Simulation summary

We ran DD-PBE0 on HSE06 geometries on an iridium-for-gallium substitution (Ir(Ga)) in gallium mononitride (charge 0, spin 1, about Cs symmetry, nucleus: Ga with 4 N at 1.91 to 1.95 Å, 3.25 Å from the atom with the most spin, mean of 2 alike) (remark: the isotropic part lacks core polarization) and found that its ⁶⁹Ga isotropic hyperfine coupling is 18.1 MHz and its b(⁶⁹Ga) (axial hf term, A∥ = a + 2b) is 1.53 MHz.

When the oxygen–titanium complex (Oᵢ–Ti(Ga)) in monoclinic gallium sesquioxide (charge 0, spin 1/2, on the Ga site with 6 O at a mean 2.00 Å, about C1 symmetry, nucleus: Ga with 4 O at 1.83 to 1.90 Å, 2.38 Å from the atom with the most spin) is calculated with PBEsol on HSE06 geometries (remark: this charge is never the stable one; the isotropic part lacks core polarization), the ⁶⁹Ga isotropic hyperfine coupling is -26.5 MHz and the b(⁶⁹Ga) (axial hf term, A∥ = a + 2b) is -0.43 MHz.